Simulation summary

formula & symmetry & method & remark & ΔEf [eV atom⁻¹] \\
\hline
Cd₆S₂Se₃Te & Pm & DFT (LDA) & doubtful: it includes the strain energy of another functional's geometry & -0.5 \\